Simulation summary

| Crystal | Space group | Case | Theory | Remark | Surface energy per unit area [J/m^2] | observed |
|---|---|---|---|---|---|---|
| rock-salt InP | Fm-3m | (110) surface, 9.7 Å film | rSCAN | doubtful: it includes the strain energy of another functional's geometry | 0.7 | InP (F-43m): surface energy = 0.86 J/m² (single crystal, (110) face, indentation bend fracture) |
| rhombohedral indium oxide | - | (0001)-oriented surface, 12.1 Å thick film | PBEsol+D3(BJ) | doubtful: it includes the strain energy of another functional's geometry | 1.5 | - |
| hexagonal PtNi | No. 187 | (11-20)-oriented surface, 9.5 Å thick film | vdW-DF-cx | doubtful: it includes the strain energy of another functional's geometry | 2.5 | - |
| orthorhombic WCrB2 | No. 38 | (010)-oriented surface, 4.5 Å thick film | GGA-PBE | doubtful | 3.9 | - |
| rock-salt BaO | Fm-3m | (110) surface, 6.0 Å film | SevenNet-l3i5 (machine-learned potential) | - | 0.9 | - |
| trigonal Mg2SrCO | No. 156 | (11-20)-oriented surface, 7.5 Å thick film | MACE-MPA-0+D3(BJ) (machine-learned potential) | - | 1.1 | - |
| BaCa2F6 | P-3m1 | (10-10) surface, 7.0 Å film | SevenNet-l3i5 (machine-learned potential) | - | 0.5 | - |
| tetragonal tin monophosphide | - | (100)-oriented surface, 7.6 Å thick film | PET-OMAD-S (machine-learned potential) | - | 0.7 | - |
| orthorhombic AlGa2As3 | No. 44 | (100)-oriented surface, 4.1 Å thick film | PBEsol+D3(BJ) | doubtful: it includes the strain energy of another functional's geometry | 0.8 | - |
| monoclinic ordered GeSe0.5Te0.5 | No. 8 | (010)-oriented surface, 4.0 Å thick film | r²SCAN | - | 0.2 | - |
| rock-salt yttrium arsenide | - | (001)-oriented surface, 23.0 Å thick film | SevenNet-l3i5 (machine-learned potential) | - | 0.6 | - |
| Rh2P | Fm-3m | (111) surface, 15.8 Å film | GGA-PBE | doubtful: it includes the strain energy of another functional's geometry | 1.5 | - |
| Ta2NbCN2 | Amm2 | (010) surface, 4.6 Å film | MACE-MPA-0 (machine-learned potential) | - | 2.8 | - |
| NiAs-type zirconium monotelluride | No. 194 | (10-10)-oriented surface, 6.4 Å thick film | PET-OMAD-S (machine-learned potential) | - | 0.6 | - |
| orthorhombic Zn2BeS2Se | No. 44 | (010)-oriented surface, 16.7 Å thick film | revPBE+D3(BJ) | doubtful: it includes the strain energy of another functional's geometry | 0.8 | - |
| fcc nickel | - | (111)-oriented surface, 12.2 Å thick film | LDA | doubtful: it includes the strain energy of another functional's geometry | 2.5 | Ni (Fm-3m): mean surface energy = 2.28 J/m² |